We ran DFT-PBEsol on Mg GB diffusion in fcc Al (along the Σ3(112)[1$\bar{1}$0] STGB) (remark: the same calculation in r2SCAN missed its lab check) and found that its energy of the substitutional Mg above the most stable state of Mg there is 0.00 eV, its energy of the pair of substitutional Mg and a vacancy on Al sites above the most stable state of Mg there is 0.54 eV and its energy of the Mg interstitial or interstitialcy above the most stable state of Mg there is 0.71 eV.
When Mg diffusion along the Σ9 (221)[1-10] symmetric tilt grain boundary in fcc Cu is calculated with RPBE (remark: the same calculation in r2SCAN missed its lab check), the energy of the substitutional Mg above the most stable state of Mg there is 0.00 eV, the energy of the pair of substitutional Mg and a vacancy on Cu sites above the most stable state of Mg there is 0.02 eV and the energy of the Mg interstitial or interstitialcy above the most stable state of Mg there is 0.75 eV.